When an O atom (neighbours Ga at 1.80 Å (which has 4 O), Ga at 1.90 Å (5 O), In at 2.18 Å (6 O)) in a-In-Ga-O (cation ratio In:Ga = 1:5) (defect-free quenched configuration #4, spectral broadening 1 eV, measured ZnO peak used as the energy calibration standard) is calculated with r2SCAN with a full core hole (remark: such values missed their lab check; a learned potential made the glass), the oxygen K-edge photoabsorption onset (defined by σ reaching 0.25 Mb) is 532.64 eV, the intensity-weighted mean energy of the O K-edge absorption (528–548 eV) is 538.74 eV, the energy of the 1st of 2 peaks in the oxygen K-edge X-ray absorption spectrum is 534.2 eV and the absorption peak position E_peak at the O K edge (peak 2 of 2) is 542.0 eV. We ran r2SCAN with half a core hole on an O atom (neighbours Ga at 1.87 Å (which has 4 O), Ga at 1.95 Å (5 O), Zn at 1.96 Å (4 O)) in amorphous In-Ga-Zn oxide (In:Ga:Zn = 1:3:2) (defect-free, quenched sample 6, 1 eV broadening, energy scale calibrated to ZnO's measured peak) (remark: such values missed their lab check; a learned potential made the glass) and found that its oxygen K-edge photoabsorption onset (defined by σ reaching 0.25 Mb) is 532.44 eV, its intensity-weighted mean energy of the O K-edge absorption (528–548 eV) is 538.76 eV, its energy of the 1st of 3 peaks in the oxygen K-edge X-ray absorption spectrum is 535.0 eV, its absorption peak position E_peak at the O K edge (peak 2 of 3) is 537.1 eV and its energy position of peak 3 of 3 in the O K-edge absorption spectrum is 539.5 eV. When an O atom (neighbours Zn at 1.90 Å (which has 4 O), Zn at 1.94 Å (3 O), Zn at 2.01 Å (4 O), Zn at 2.06 Å (3 O); 2.82 Å from the defect) at an O vacancy (charge 0; the missing O was bonded to 4 Zn; nearest metals Zn at 1.5 Å, Zn at 1.7 Å, Zn at 2.0 Å, Zn at 2.1 Å and Zn at 2.8 Å) in a-Ga-Zn-O (cation ratio Ga:Zn = 1:5) (1 eV broadening, energies calibrated against the measured ZnO peak) is calculated with LAK with a full core hole on r2SCAN geometries (remark: such values missed their lab check; a learned potential made the glass), the oxygen K-edge photoabsorption onset (defined by σ reaching 0.25 Mb) is 531.55 eV, the intensity-weighted mean energy of the O K-edge absorption (528–548 eV) is 538.56 eV, the energy of the 1st of 3 peaks in the oxygen K-edge X-ray absorption spectrum is 536.2 eV, the absorption peak position E_peak at the O K edge (peak 2 of 3) is 543.3 eV and the energy position of peak 3 of 3 in the O K-edge absorption spectrum is 545.5 eV. We ran LAK with a full core hole on r2SCAN geometries on an O atom (of a hydroxyl; neighbours In at 2.12 Å (which has 5 O), Zn at 2.17 Å (5 O), In at 2.37 Å (6 O); H at 0.973 Å; 0.97 Å from the defect) at interstitial H (charge +1; as a hydroxyl; nearest metals Ga at 2.6 Å, Zn at 2.7 Å, In at 2.7 Å, In at 3.0 Å and In at 3.0 Å) in a-InGaZnO4 obtained at a quenching rate of 270 K ps⁻¹ (1 eV broadening, energies calibrated against the measured ZnO peak) (remark: such values missed their lab check; a learned potential made the glass; includes a lasting rearrangement of the glass) and found that its oxygen K-edge photoabsorption onset (defined by σ reaching 0.25 Mb) is 533.13 eV, its intensity-weighted mean energy of the O K-edge absorption (528–548 eV) is 539.37 eV, its energy of the 1st of 3 peaks in the oxygen K-edge X-ray absorption spectrum is 535.9 eV, its absorption peak position E_peak at the O K edge (peak 2 of 3) is 541.3 eV and its energy position of peak 3 of 3 in the O K-edge absorption spectrum is 545.0 eV. When the O atom (of those within 4 Å) whose 1s level changes most at an O vacancy (charge 0) in a-In-Zn-O (cation ratio In:Zn = 1:2) is calculated with LAK with a full core hole on r2SCAN geometries (remark: such values missed their lab check; a learned potential made the glass; some sites may ionize in a larger cell; some sites aren't minima in HSE06; some sites include a lasting rearrangement of the glass), the mean O K-edge leading-edge position at 0.25 Mb for the 9 sites with 1 In and 3 Zn in the first coordination shell (1 eV broadening, calibrated to the experimental ZnO peak position) is 531.61 eV, the mean O K-edge centroid energy for 26 sites (528–548 eV window, 1 eV broadening, calibrated against the experimental ZnO peak) is 538.42 eV, the normalized first moment of the O K-edge XAS over 528–548 eV (1 eV broadening, energy axis aligned to the experimental ZnO peak, lowest of 26 sites) is 538.10 eV, the O K-edge absorption centroid (528–548 eV, 1 eV broadening, calibrated to the measured ZnO peak, maximum over 26 sites) is 538.77 eV, the site-to-site scatter of the normalized first moment of the O K-edge absorption spectrum (1σ, 26 sites) is 0.19 eV and the site-averaged O K-edge NEXAFS centroid for the 8 atoms with a first coordination shell of 2 In and 2 Zn (528–548 eV window, 1 eV broadening, calibrated to the experimental peak position of ZnO) is 538.35 eV. We ran LAK with a full core hole on r2SCAN geometries on an O atom (neighbours Zn at 1.90 Å (which has 4 O), Zn at 1.92 Å (4 O), Zn at 1.93 Å (4 O)) in amorphous Ga-Zn oxide (Ga:Zn = 1:2) (defect-free, quenched sample 7, 1 eV broadening, energy scale calibrated to ZnO's measured peak) (remark: such values missed their lab check; a learned potential made the glass) and found that its oxygen K-edge photoabsorption onset (defined by σ reaching 0.25 Mb) is 531.34 eV, its intensity-weighted mean energy of the O K-edge absorption (528–548 eV) is 538.34 eV, its energy of the 1st of 3 peaks in the oxygen K-edge X-ray absorption spectrum is 532.9 eV, its absorption peak position E_peak at the O K edge (peak 2 of 3) is 536.6 eV and its energy position of peak 3 of 3 in the O K-edge absorption spectrum is 541.3 eV. When an O atom (neighbours Ga at 1.87 Å (which has 5 O), Ga at 1.92 Å (5 O), In at 2.10 Å (5 O)) in amorphous In-Ga-Zn oxide (In:Ga:Zn = 1:4:1) (defect-free, quenched sample 8, 1 eV broadening, energy scale calibrated to ZnO's measured peak) is calculated with LAK with a full core hole on r2SCAN geometries (remark: such values missed their lab check; a learned potential made the glass), the oxygen K-edge photoabsorption onset (defined by σ reaching 0.25 Mb) is 532.60 eV, the intensity-weighted mean energy of the O K-edge absorption (528–548 eV) is 538.70 eV, the energy of the 1st of 2 peaks in the oxygen K-edge X-ray absorption spectrum is 535.5 eV and the absorption peak position E_peak at the O K edge (peak 2 of 2) is 538.5 eV. When an O atom (neighbours Ga at 1.87 Å (which has 4 O), In at 2.06 Å (7 O), In at 2.18 Å (6 O); 3.84 Å from the defect) at an O vacancy (charge 0; the missing O was bonded to 1 In and 2 Ga; nearest metals Ga at 1.5 Å, In at 1.5 Å, Ga at 2.5 Å, Ga at 3.3 Å and In at 3.4 Å) in a-In-Ga-O (cation ratio In:Ga = 1:2) (1 eV broadening, energies calibrated against the measured ZnO peak) is calculated with r2SCAN with a full core hole (remark: such values missed their lab check; a learned potential made the glass), the oxygen K-edge photoabsorption onset (defined by σ reaching 0.25 Mb) is 532.39 eV, the intensity-weighted mean energy of the O K-edge absorption (528–548 eV) is 538.25 eV, the energy of the 1st of 2 peaks in the oxygen K-edge X-ray absorption spectrum is 534.0 eV and the absorption peak position E_peak at the O K edge (peak 2 of 2) is 536.6 eV.